| Formula | System | Method | Remark | Result |
|---|---|---|---|---|
| bare (111)-oriented iridium surface | C atom (bonded to 3 H and Al) of intact adsorbed AlMe2Cl, adsorbed at an areal density of 0.98/nm² | PBEsol ΔSCF on r²SCAN+rVV10 geometries | not checked against measurements; partly dissociated, with a bond stretched by over 18% | vacuum-referenced C 1s BE shift (adsorbate-free substrate's work function added) from the vapor-phase Me2AlCl value for C with bonds to 3 H and Al -1.39 eV |
| process e⁻ + FeI(CO) → FeI⁻ + CO (DEA, gas phase) | - | B2GP-PLYP-D3(BJ)//ωB97X-D3(BJ) | not checked against measurements | thermochemical reaction threshold ΔE(0 K) 0.36 eV |